Computed values

1. rock-salt scandium monosulphide (space group #225): PBEsol lattice parameter a 5.146 Å, mass density 3.753 g/cc, mean nearest-neighbour (NN) spacing 2.573 Å [experiment: a = 5.165 Å (NaCl type), density 3.66 g/cm³ (NaCl type, 298 K)]
2. Co1 Cu1 Ni1 Pt1 (space group #47), biaxially strained by +1.5% in the (100) plane, cell otherwise fixed: LDA electronic density of states at the Fermi level N(E$_F$) 1.487 states/eV per atom, mean Fermi speed 2.381 10⁵ m/s, spin polarization around the Fermi energy -64.44 %, highest spin moment of any atom 1.713 μ_B, strain energy E$_s$ 7.957 meV atom⁻¹, mean in-plane stress (negative in compression) 6.980 GPa